Calculated properties

formula & system & functional & remark & Bader charge on Mg at the site of attack [e] & AIM charge on the departing oxygen atom [e] & atoms-in-molecules (AIM) net charge of the molecule's nitrogen [e] & net Bader charge on the transferring H [e] \\
\hline
amorphous phase of MgSiO$_{3}$ & reaction Mg-O + NH3 → Mg-NH2 + H-O of one molecule with one Mg-O bond, at one 1.97 Å bond picked for a low transition state, with the attacked Mg bonded to 4 O, and the leaving O to 1 Si and 2 Mg at angles of 91° and 141° to the bond, with the molecule beside it, before it reacts & r2SCAN+rVV10 & a learned potential made the glass; other bonds change too & 1.68 & -1.63 & -1.40 & 0.43 \\